- Ga4PAs2Sb (I-42m): r²SCAN theoretical minimum direct band gap 0.922 eV
- K3Au2I (P4/mmm, No. 123): N12-SX theoretical minimum direct band gap 2.072 eV
- SrGaTaSe5 (C2/c): HSE06 theoretical minimum direct band gap 0.288 eV
- IrAsTe (Pmn21, No. 31): HSE06 theoretical minimum direct band gap 1.923 eV, reciprocal of the direction-averaged inverse hole effective mass 0.256 mₑ
- NaInS2 (R3m, No. 160): HSE06 theoretical minimum direct band gap 2.955 eV
- MgCdZn2S4 (I-42m, No. 121), keeping the MgCdZn2Se4 lattice: HSE06 theoretical minimum direct band gap 2.620 eV
- SnCdTe2 (P3m1, No. 156), +3% (0001) biaxial strain: r²SCAN theoretical minimum direct band gap 0.189 eV
- LiC2HO2 (P-1, No. 2), under uniaxial strain of +3% in the [100] direction, other dimensions fixed: r2SCAN+D3(BJ) theoretical minimum direct band gap 3.744 eV
- RbLi2F3 (Immm, No. 71): HISS theoretical minimum direct band gap 10.79 eV
- FrRb2I2Br (Cm): r2SCAN0 theoretical minimum direct band gap 5.608 eV
- Ba2Sn3O8 (C2/m, No. 12), -1.5% (001) biaxial strain: HSE06 theoretical minimum direct band gap 4.527 eV, strain-induced change in total energy 3.183 meV atom⁻¹, average in-plane stress (tensile positive) -2.137 GPa
- AlGeO3 (P-31m, No. 162): DSH+SOC theoretical minimum direct band gap 6.700 eV